We ran rev-vdW-DF2 on the elementary step CH3CH* + * → CH3* + CH* on Rh(100) (remark: not checked against measurements) and found that its energy change of the surface reaction, each species adsorbed on its own is -0.47 eV.